First-principles data

[GGA-PBEsol] rhombohedral ordered CdS0.5Se0.5 in R-3m, rhombohedral, point defect H_i^{0}, simulation box of 28 atoms: mean density of states in a window of roughly ±0.4 eV centred on EF = 0.075 states/eV per atom
[PBE+U] α-sodium cobalt oxide(11-20) surface, 4.3 Å thick (remark: doubtful: the gap is so narrow that the bands may be crossed or inverted): computed direct band gap = 0.224 eV
[GGA-PBEsol] LiIrAl2 in Fm-3m, neutral Li vacancy, 32-atom cell, from the pure elements: E_form = 0.70 eV
[DFT-LDA] L10 PdAu(110) surface in P4/mmm, tetragonal, 8.0 Å thick (remark: doubtful): mean density of states in a window of roughly ±0.2 eV centred on EF = 0.935 states/eV per atom
[GGA-PBEsol] trigonal CoNiAs2 (cobalt nickel arsenide) in P-3m1, trigonal, (11-20) facet, 3.6 Å thick: workfunction = 4.84 eV
[r²SCAN] tetragonal Ni3Cu3Sb2 (nickel copper antimonide) in P-4m2, tetragonal, point defect Pb_Sb (next to 8 Cu and 4 Ni), 1 in every 8 substituted: mean density of states in a window of roughly ±0.4 eV centred on EF = 0.488 states/eV per atom
[r2SCAN+SOC] hexagonal germanium dioxide(0001) surface, 5.7 Å thick: electron affinity (EA) = 6.08 eV
[r²SCAN] rhombohedral CaTi4P6O24 in R-3, rhombohedral, point defect Vac_Ti^{0} (site 1 of 2), 35-atom supercell, referenced to the pure elements (remark: doubtful: it includes the strain energy of another functional's geometry): E_form = 18.25 eV
[GGA-PBEsol] monoclinic Na3I2Cl in C2/c, monoclinic: effective mass of electrons = 0.30 m0
[GGA-PBE] orthorhombic Cs2PbSnI3Cl3 in Pmmm, orthorhombic (remark: doubtful: the cell and its end members may not have kept one structure): Cs2PbSnCl6–Cs2PbSnI6 mixing energy (P4/mmm endmembers as reference) = 30.63 meV/atom
[GGA-PBE] hexagonal SiPb in P63mc, hexagonal, point defect In_Pb, 1 in every 18 substituted: lattice parameter along the a axis = 4.411 Å, unit-cell parameter c = 7.282 Å, average of the 4 shortest interatomic distances from the doping site = 2.634 Å, lattice volume change on a per-atom basis = -0.696 %
[r²SCAN] Al2PAs in R-3m, (11-20) surface, 5.5 Å film: workfunction = 4.74 eV
[MACE-MPA-0 (machine-learned potential)] monoclinic ordered Hf0.5Ti0.5O2 in P21/m, monoclinic, point defect Vac_Ti^{0}, 24-atom supercell, referenced to the pure elements: E_form = 12.66 eV
[optB88-vdW] AgAl in R-3m, (11-20) surface, 5.8 Å film: mean density of states in a window of roughly ±0.2 eV centred on EF = 0.313 states/eV per atom
[DFT-LDA] monoclinic Ir2SbAsS2(001) surface in P21, monoclinic, 17.7 Å thick: electron affinity (EA) = 4.81 eV
[r²SCAN] tetragonal LiMnAs (lithium manganese arsenide) in P4/nmm, tetragonal, point defect Vac_Mn^{0}, simulation box of 24 atoms: mean density of states in a window of roughly ±0.4 eV centred on EF = 0.201 states/eV per atom, near-EF spin polarization = 49.24 %, total magnetization of the cell = 3.079 μB, maximum spin magnetic moment on a single atom = 3.814 μB
[SCAN] CsRbZrCl6 in F-43m (remark: doubtful): effective mass of electrons = 2.23 m0
[RPBE] InGa3Sb4 in Amm2 (remark: doubtful: it includes the strain energy of another functional's geometry): formation energy from the elements = -0.16 eV/atom
[CHGNet 0.3.0 (machine-learned potential)] cubic ordered Mg0.75Cd0.25O in Pm-3m, cubic: bulk elastic modulus = 133 GPa
[GGA-PBEsol] tetragonal ordered Hf0.25Ti0.25Zr0.5O2 in I-42m, tetragonal, point defect Vac_O^{0} (4-fold site), simulation box of 24 atoms: greatest distance moved by any host atom = 0.230 Å
[r²SCAN] tetragonal KNa2SbS4 in I-42m, tetragonal: ⟨ε∞⟩ = 4.050, polarization-averaged long-wavelength refractive index = 2.012, birefringence (ne − no) = -0.010
[PET-OMAD-S+D3(BJ) (machine-learned potential)] cubic ordered AgBr0.25Cl0.75 in Pm-3m, cubic: AgCl–AgBr mixing energy (Fm-3m endmembers as reference) = 5.130 meV/atom
[GGA-PBEsol] tetragonal ordered Ba0.5Sr0.5TiO3 in I4mm, tetragonal, point defect P_O (6-fold site), 1 in every 24 substituted: ΔE_sub = 7.62 eV
[PW91] HfNi intermetallic, (010) film, about 15 Å thick, with zirconium in place of the outermost hafnium: mean density of states in a window of roughly ±0.2 eV centred on EF = 0.735 states/eV per atom
[GGA-PBE] AlInGa2O6 in R3 (remark: doubtful: it includes the strain energy of another functional's geometry): InGaO3–AlGaO3 mixing energy (R-3 endmembers as reference) = 28.59 meV/atom
[rev-vdW-DF2] trigonal TaMoS3Se in P3m1, trigonal, point defect Mo_Ta^{0}, simulation box of 24 atoms: mean density of states in a window of roughly ±0.4 eV centred on EF = 0.303 states/eV per atom
[DFT-LDA] tetragonal MnFeCo2 intermetallic in P4mm, tetragonal, (110) facet, 3.4 Å thick: computed bandgap = 0.00 eV
[rVV10] trigonal ScGe2SbTe5 in P3m1, trigonal: elastic modulus C44 = 25.67 GPa, Poisson's ratio νH in the Hill approximation = 0.279
[GGA-PBE] TaNbN2 in P-6m2, (11-20) surface, 8.9 Å film: workfunction = 4.00 eV
[MACE-MPA-0+D3(BJ) (machine-learned potential)] orthorhombic antimony telluride in Pnma, orthorhombic, sheet, layer count 1: cleavage energy Ecl = 0.51 J m-2
[GGA-PBEsol] trigonal Al5GaN6 (aluminum gallium nitride) in P31m, trigonal, (10-10) facet, 14.1 Å thick: computed bandgap = 2.95 eV
[GGA-PBEsol] rhombohedral ordered AlAs0.5Sb0.5(11-20) surface in R3m, rhombohedral, 10.4 Å thick: valence band maximum below the vacuum level = 4.99 eV